Calculated properties

formula	system	functional	remark	result
SiH4 on unpassivated Si(111) (2×2) with adatoms and rest atoms	molecularly adsorbed at 0.65 per nm²	rev-vdW-DF2//r2SCAN+rVV10	the same calculation in r2SCAN+rVV10 missed its lab check	E_ads (negative for stable adsorption) -0.27 eV
clean (0001) surface of ruthenium with adsorbed N,N-dimethyltrimethylsilylamine	molecularly adsorbed at 0.99 per nm²	r2SCAN+rVV10	this method missed its lab check	E_ads (negative for stable adsorption) -1.45 eV
N2H4 on NH-precovered Rh(111) (7.9 NH/nm²)	periodic surface cell of 1.01 square nanometres	r2SCAN+rVV10//rev-vdW-DF2	the same calculation in rev-vdW-DF2 missed its lab check on clean surfaces; the layer rearranges into a higher form than its reference, and a lower one may exist; the slab's lower magnetic state isn't used	adsorption energy (negative values indicate binding) -0.75 eV; coverage-induced change in adsorption energy from the clean surface (positive if weaker) 1.01 eV
SiMe2(NMe2)2 adsorbed on a free monolayer of WSe2	molecularly adsorbed at 0.66 per nm²	RPBE-D3//r2SCAN+rVV10	not checked against measurements	E_ads (negative for stable adsorption) -0.64 eV
MgCp2 adsorbed on amorphous Si3N4 with 4.3 NH2 and 4.3 NH per nm²	molecularly adsorbed at 0.86 per nm²	r2SCAN+rVV10	not checked against measurements; partly dissociated, with a bond stretched by over 18%; one small patch, and a learned potential made the glass; the surface is metastable, as it has a lower form	E_ads (negative for stable adsorption) -1.24 eV
MgCp2 adsorbed on fluorinated monoclinic HfO2(001), with 7.6 bridging F per nm²	molecularly adsorbed at 0.95 per nm²	rev-vdW-DF2//r2SCAN+rVV10	not checked against measurements; partly dissociated, with a bond stretched by over 18%; one of several forms of this termination; the surface is metastable, as it has a lower form	E_ads (negative for stable adsorption) -1.28 eV
HfCl4 adsorbed on Si0.5Ge0.5(100)-(2×1), with one H on each dimer atom	coverage 0.82 per nm², intact	rev-vdW-DF2//r2SCAN+rVV10	not checked against measurements; one random arrangement of the alloy	E_ads (negative for stable adsorption) -0.45 eV
Si2H6(ads) on Cl-precovered Mo(110) with an Cl areal density of 8.9 × 10^14 cm⁻²	periodic surface cell of 1.12 square nanometres	r2SCAN+rVV10//rev-vdW-DF2	the same calculation in rev-vdW-DF2 missed its lab check on clean surfaces; an adsorbed state may be short-lived	adsorption energy (negative values indicate binding) -0.32 eV
imidazole adsorbed on hydroxylated α-Al2O3(0001), with 15.3 bridging OH per nm²	molecularly adsorbed at 0.73 per nm²	HSE06-D3//r2SCAN+rVV10	not checked against measurements	E_ads (negative for stable adsorption) -0.72 eV
C2H6/TiN(100), clean surface	molecularly adsorbed at 0.86 per nm²	vdW-DF2	the same calculation in r2SCAN+rVV10 missed its lab check	E_ads (negative for stable adsorption) -0.24 eV
AlF3_ads on tungsten (110)	-	rev-vdW-DF2	this method missed its lab check	adsorption energy (negative values indicate binding) -1.97 eV; formation energy relative to Al(s), HF(g) and H2(g) -5.69 eV
SiMe3Cl adsorbed on bare monoclinic WO3(001)	molecularly adsorbed at 0.92 per nm²	ωB97M-V//r2SCAN+rVV10	not checked against measurements	E_ads (negative for stable adsorption) -0.82 eV
MgCp2 adsorbed on bare anatase TiO2(101)	molecularly adsorbed at 0.86 per nm²	HSE06-D3//r2SCAN+rVV10	not checked against measurements; partly dissociated, with a bond stretched by over 18%	E_ads (negative for stable adsorption) -1.48 eV
AlH2(Me-amd) adsorbed on Al/Ir-terminated IrAl(110)	Me-amd: N,N'-dimethylacetamidinate	optB88-vdW//rev-vdW-DF2	the same calculation in rev-vdW-DF2 missed its lab check; a bond is so stretched that an adsorbate may be little more than its pieces	adsorption energy (negative values indicate binding) -3.75 eV; E_form using solid Al and CH4, NH3 and H2 gases as references 0.09 eV
Al(N(CH3)2)I2 on the Al-terminated Al3Ti(110) surface	-	optB88-vdW//rev-vdW-DF2	the same calculation in rev-vdW-DF2 missed its lab check	adsorption energy (negative values indicate binding) -2.70 eV; E_form (ref. Al(s), CH4(g), NH3(g), HI(g), H2(g)) -3.29 eV
AlMe3 adsorbed on Cu(100), with half a layer of Cl in fourfold hollows (c(2×2))	molecularly adsorbed at 0.99 per nm²	vdW-DF2	not checked against measurements; may include a relaxation of the slab itself; counts from the monomer, though the vapour can be largely dimers	E_ads (negative for stable adsorption) -0.46 eV
SiF2/Mo3Si(110) (Si-terminated)	-	r2SCAN+rVV10//rev-vdW-DF2	the same calculation in rev-vdW-DF2 missed its lab check	adsorption energy (negative values indicate binding) -2.31 eV; formation energy relative to HF(g), SiH4(g) and H2(g) -3.16 eV
cyclo[C(CH2CH3)(SiI3)CHCHCHCH] on the Si termination of IrSi(011) (axis setting b < a < c)	-	r2SCAN+rVV10//rev-vdW-DF2	the same calculation in rev-vdW-DF2 missed its lab check	adsorption energy (negative values indicate binding) -2.27 eV; E_f (vs. CH4(g), SiH4(g), HI(g), H2(g)) 3.60 eV
hexafluorobutadiene adsorbed on a free monolayer of h-BN	coverage 0.74 per nm², intact	HSE06-D3//r2SCAN+rVV10	not checked against measurements	E_ads (negative for stable adsorption) -0.35 eV
SOCl2 adsorbed on monolayer MoS2 (freestanding)	molecularly adsorbed at 0.72 per nm²	HSE06-D3//r2SCAN+rVV10	not checked against measurements	E_ads (negative for stable adsorption) -0.55 eV
RuCp2 adsorbed on amorphous Si2N2O with 1.7 NH2, 3.4 OH and 3.4 NH per nm²	molecularly adsorbed at 0.85 per nm²	ωB97M-V//r2SCAN+rVV10	not checked against measurements; one small patch, and a learned potential made the glass; the surface is metastable, as it has a lower form	E_ads (negative for stable adsorption) -0.85 eV
Ni(111) with adsorbed HCl and no other surface species or termination layer	molecularly adsorbed at 1.20 per nm²	r2SCAN+rVV10	this method missed its lab check; at best metastable, as a reacted form is lower in r2SCAN+rVV10	E_ads (negative for stable adsorption) -0.32 eV
Al(CH3)3 adsorbed on Al-terminated θ-CuAl2(001) precovered with 2.2 hfac per nm²	1.83 nm² cell, hfac: hexafluoroacetylacetonate	rev-vdW-DF2	this method missed its lab check on clean surfaces; the layer rearranges into a lower form than its reference; the search may have missed a lower arrangement of the layer	adsorption energy (negative values indicate binding) -0.60 eV
GeH4/bixbyite-In2O3(111) (clean surface)	molecularly adsorbed at 0.56 per nm²	HSE06-D3//r2SCAN+rVV10	not checked against measurements; at best metastable, as a reacted form is lower in r2SCAN+rVV10	E_ads (negative for stable adsorption) -0.50 eV
HCOOH adsorbed on bare Ir(111)	coverage 0.98 per nm², intact	r2SCAN+rVV10	this method missed its lab check	E_ads (negative for stable adsorption) -0.89 eV
RuCp2 adsorbed on bare monoclinic ZrO2(-111)	molecularly adsorbed at 0.75 per nm²	RPA+rSE@PBEsol//r2SCAN+rVV10	not checked against measurements	E_ads (negative for stable adsorption) -0.93 eV
Hf(NMe2)4 adsorbed on bare AlN(10-10)	molecularly adsorbed at 0.59 per nm²	ωB97M-V//r2SCAN+rVV10	not checked against measurements; partly dissociated, with a bond stretched by over 18%	E_ads (negative for stable adsorption) -6.18 eV
imidazole adsorbed on α-cristobalite SiO2(101) with 4.9 single silanols per nm²	molecularly adsorbed at 0.61 per nm²	HSE06-D3//r2SCAN+rVV10	the same calculation in r2SCAN+rVV10 missed its lab check	E_ads (negative for stable adsorption) -1.12 eV
Cl/GaN(0001) (top Ga atoms 3/4 OH, 1/4 H2O)	surface coverage 0.95 /nm²	ωB97M-V//r2SCAN+rVV10	not checked against measurements; the slab has an unscreened polarization field; the surface is metastable, as it has a lower form	E_ads (negative for stable adsorption) -0.48 eV; adsorption energy using one-half the total energy of free Cl2 as the zero 0.77 eV
CH3OH adsorbed on the Ni/Si termination of NiSi(111)	-	RPBE//rev-vdW-DF2	the same calculation in rev-vdW-DF2 missed its lab check	adsorption energy (negative values indicate binding) -0.24 eV; formation energy relative to CH4(g), H2O(g) and H2(g) 1.05 eV
BF3 adsorbed on bare NiAl(110)	coverage 1.08 per nm², intact	vdW-DF2	the same calculation in r2SCAN+rVV10 missed its lab check	E_ads (negative for stable adsorption) 0.11 eV
SiH2Cl2 adsorbed on the Co/Si termination of CoSi2(110)	-	r2SCAN+rVV10//rev-vdW-DF2	the same calculation in rev-vdW-DF2 missed its lab check; some starts fell apart, so it may be short-lived	adsorption energy (negative values indicate binding) -0.48 eV; formation energy relative to HCl(g), SiH4(g) and H2(g) -2.14 eV